Computed values

Ir4PbGe3 (space group Pm) by DFT (LDA) (remark: doubtful: it includes the strain energy of another functional's geometry) → energy of mixing from IrGe and IrPb in the Pnma structure 65.96 meV/atom